Calculated properties

1. a-Ga-Zn-O (cation ratio Ga:Zn = 5:1), Ga atom (bonded to 4 O at 1.81 to 1.86 Å) (the lower in coupling of 2 such), sample 4, generated by quenching, no defect introduced: r²SCAN (remark: such values missed their lab check; a learned potential made the glass) quadrupole interaction constant C_Q of the ⁷¹Ga nucleus -21.3 MHz, asymmetry parameter of the nuclear quadrupole interaction 0.28
2. N₂H₄ decomposition (N₂H₄* → 2 NH₂*) on Ir(111) predosed with 1.9 EtCp per nm², simulation cell of 1.61 nm² in the surface plane: rev-vdW-DF2 (remark: this method missed its lab check on clean surfaces' barriers; the clean surface's cell may differ in width) change in apparent activation energy relative to the clean surface, both measured from the gas phase 0.56 eV
3. an O vacancy near the interface of amorphous La2O3 on amorphous HfO2, 0.5 Å into the amorphous La2O3 from interface 1, total charge 0, reaction: the O vacancy + H2 → 2 H on its cations: HSE (remark: one path at one site in one model; the H2 is bound to the site; not checked against measurements) formation energy of the final state from the neutral site and gas-phase H₂ -2.04 eV
4. shorted capacitor of wurtzite Al0.67Sc0.33N (0001) on Pt(111) and under Nb-ended NbN(111), 8 cation planes thick, ordered alloy with zigzag chains of the rarer cation, fcc Pt and rock-salt NbN strained to fit the film, abrupt single-domain model, polarized away from the top interface: RPBE on r2SCAN+rVV10 geometries (remark: the same calculation in HSE06 missed its lab check; the top electrode is strained by up to 5.0%) Φ_n (P pointing away from the interface) 1.11 eV, electron barrier height for polarization directed toward the interface 2.02 eV, Φ_p (P pointing away from the interface) 1.92 eV, hole SBH at the interface on the head side of the polarization vector 1.00 eV
5. a single Nb adatom on bare Si(100), with buckled dimers (p(2×2)): GGA-PBEsol (remark: the same calculation in r2SCAN+rVV10 missed its lab check on barriers; assumes that the spin changes freely along the path) E_a for hopping along the fast-diffusion direction 2.199 eV
6. sapphire (aluminium oxide), Hf–Mg complex (Hf_Al–Mg_Al), charge -1, spin 1/2, about C3 symmetry, nucleus: Mg with 6 O at 1.96 to 2.13 Å, part of the defect, 2.78 Å from the atom with the most spin: DD-PBE0 on HSE06 geometries (remark: the isotropic part lacks core polarization) ²⁵Mg isotropic hyperfine coupling constant 0.08 MHz, ²⁵Mg axial hyperfine parameter b (A∥ = a + 2b) -0.38 MHz
7. gaseous SrF2, name: strontium difluoride: G0W0@ωB97X-D3(BJ)//ωB97X-D3(BJ) binding energy of occupied level 1 counted down from the HOMO, degenerate levels counted once 11.8 eV
8. single Al adatom at a densely packed step edge of Nb(110): transition-state theory on PBEsol (remark: the same calculation in r2SCAN+rVV10 missed its lab check on barriers) hopping rate per path along the step edge, at its foot, at 25 °C 750000 s⁻¹, hopping rate per path along the step edge, at its foot, at 100 °C 1.7e+07 s⁻¹, hopping rate per path along the step edge, at its foot, at 250 °C 6.1e+08 s⁻¹, hopping rate per path along the step edge, at its foot, at 400 °C 4.4e+09 s⁻¹